First-principles data

Within HSE06-D3(BJ)//r2SCAN+rVV10, the etch step (*O)3SiF + HF(g) + HF(g) → (*O)2SiF2 + *OH + HF(g) (HF breaking the Si-O back bond, with a second HF as the proton's relay) on amorphous SiO2 with 1.4 free OH per nm² (at the Si that starts bonded to F at 1.58, O at 1.62, O at 1.64 and O at 1.66 Å, whose 1.66 Å bond breaks, 1.45 nm² cell) (remark: not checked against measurements; a lower adsorbed state, with the proton already passed, may exist; one patch of a glass that a learned potential made; one site of one small amorphous model; the surface is metastable, as it has a lower form) is found to have a co-adsorption energy of the two reactant molecules (negative if bound) of -1.12 eV.